First-principles data

At the r2SCAN meta-GGA level, Li2AgRhF8 in Cmmm shows an average spin moment ms per Ag site including the moments it induces of 1 μB and an average spin moment ms per Rh site including the moments it induces of 1 μB.

At the r2SCAN meta-GGA level, Li3MnPtO6 in C2 shows an average spin moment ms per Mn site including the moments it induces of 2.94 μB and an average spin moment ms per Pt site including the moments it induces of 0.83 μB.

According to r²SCAN+U+rVV10, CsMgMnBr5 in C2/c has an average spin moment ms per Mn site including the moments it induces of 5 μB.

At the r²SCAN+rVV10 level, RbOsH2Br8 in P-1 shows an average spin moment ms per Os site including the moments it induces of 3 μB.